CsCl-type AlRu, Mn dopant on an Al site, sublattice concentration 1/16
functional: TM
substitution energy: 0.9 eV

wurtz-stannite CdCu2S4Si, Au dopant on a Si site, sublattice concentration 1/4
functional: r²SCAN+rVV10
substitution energy: 3.7 eV

O6ScSr2Zr [C2/m, no. 12], N dopant on an O site (3-fold site), sublattice concentration 1/18
functional: SevenNet-l3i5 (machine-learned potential)
substitution energy: 4.8 eV

O6OsPbTl2 [R-3, no. 148], Zr dopant on a Tl site, sublattice concentration 1/6
functional: vdW-DF2
remark: doubtful: the cell isn't fully relaxed
substitution energy: -6.8 eV

B2 MoW [Pm-3m, no. 221], Nb dopant on a W site, sublattice concentration 1/16
functional: r²SCAN+SOC
remark: doubtful
substitution energy: -0.5 eV

AsIn3P2 [Pmm2, no. 25], Ge dopant on an As site, sublattice concentration 1/4
functional: PBEsol
substitution energy: 1.2 eV

O2Ru [Pa-3, no. 205], Pd dopant on a Ru site, sublattice concentration 1/8
functional: PBEsol
substitution energy: 1.6 eV

Al6Sc2Zr [P6/mmm, no. 191], Ta dopant on a Zr site, sublattice concentration 1/6
functional: PBEsol
substitution energy: 1.4 eV

marcasite-type N2Ru, Mo dopant on a Ru site, sublattice concentration 1/8
functional: PET-OMat-S (machine-learned potential)
substitution energy: -0.8 eV

Hf2RhRu [Fm-3m, no. 225], Fe dopant on a Rh site, sublattice concentration 1/8
functional: SevenNet-l3i5 (machine-learned potential)
substitution energy: 0.8 eV

CoSiTi [P31m, no. 157], Rh dopant on a Si site (next to 6 Co and 3 Ti), sublattice concentration 1/9
functional: PET-OMAD-S (machine-learned potential)
substitution energy: 1.9 eV

MoS3SeTa [Cm, no. 8], F dopant on a S site (site 1 of 3), sublattice concentration 1/18
functional: HSE06+D3(BJ)
remark: doubtful: it includes the strain energy of another functional's geometry
substitution energy: -1.5 eV

AlBa2Zn2 [C2/m, no. 12], Mg dopant on a Zn site (9-fold site), sublattice concentration 1/12
functional: PBEsol
substitution energy: 0.5 eV

hexagonal B2Mg, Sn dopant on a Mg site, sublattice concentration 1/24
functional: SCAN+rVV10
remark: doubtful: it includes the strain energy of another functional's geometry
substitution energy: 2.4 eV

Ba3In5 [P63/mmc, no. 194], Zn dopant on an In site (3-fold site), sublattice concentration 1/20
functional: r²SCAN+SOC
remark: doubtful: it includes the strain energy of another functional's geometry
substitution energy: 0.7 eV

tetragonal SrHfO3 [I4/mcm], Bi substituting for Hf, 1 in 8
functional: r2SCAN
remark: doubtful
substitution energy: 9.4 eV

AlN3Zr4 [P63/mmc, no. 194], O dopant on a N site (site 1 of 2), sublattice concentration 1/18
functional: HSE06
substitution energy: -1.2 eV

CuHfInSe4 [Imma, no. 74], Mn dopant on a Cu site, sublattice concentration 1/4
functional: PET-OMat-S+D3(BJ) (machine-learned potential)
substitution energy: -0.3 eV

AuAgF6 [P312], Pd substituting for Ag, 1 in 6
functional: MACE-MPA-0 (machine-learned potential)
substitution energy: 0.0 eV

double perovskite AlO6Sr2Ta [Fm-3m, no. 225], Na dopant on a Sr site, sublattice concentration 1/8
functional: PBEsol
substitution energy: 4.5 eV

In6AlAs6Sb [Cm], Si substituting for As (site 2 of 6), 1 in 18
functional: PBEsol
substitution energy: 1.3 eV

Cr3Si-type Mo3Si, Cu dopant on a Si site, sublattice concentration 1/8
functional: HSE06
remark: doubtful
substitution energy: 1.7 eV

CaRuZn [C2/m], Mg substituting for Ca, 1 in 12
functional: HSE06
substitution energy: 0.0 eV

L12 Co3Ta [Pm-3m, no. 221], Ag dopant on a Co site, sublattice concentration 1/24
functional: optB86b-vdW
remark: doubtful: it includes the strain energy of another functional's geometry
substitution energy: 1.7 eV

Ni2RhSc4Zn [R-3m, no. 166], Ru dopant on a Rh site, sublattice concentration 1/4
functional: HSE06
substitution energy: 0.8 eV

CaIn5Zn [P4/mmm, no. 123], Hg dopant on a Zn site, sublattice concentration 1/4
functional: WC
remark: doubtful: it includes the strain energy of another functional's geometry
substitution energy: -0.2 eV

MgCu2SiS4 [Pmn21], Te substituting for Mg, 1 in 4
functional: HSE06
substitution energy: 4.8 eV

Fe8Mo3Sc [P3m1, no. 156], Ti dopant on a Mo site (next to 12 Fe and 4 Mo), sublattice concentration 1/9
functional: PBEsol
remark: doubtful
substitution energy: -0.8 eV

MgS8Ti4 [R-3m, no. 166], Cl dopant on a S site (3-fold site), sublattice concentration 1/32
functional: LDA
remark: doubtful: it includes the strain energy of another functional's geometry
substitution energy: -0.8 eV

Ag2PbBr4 [C2/m], Cl substituting for Br (2-fold site), 1 in 16
functional: PBEsol
substitution energy: -0.1 eV

Mg2Pd9In [P4/mmm], Ag substituting for In, 1 in 4
functional: PBEsol
substitution energy: 1.6 eV

AuPd2Zr [I4/mmm, no. 139], Ag dopant on a Pd site, sublattice concentration 1/16
functional: PBEsol
substitution energy: 1.1 eV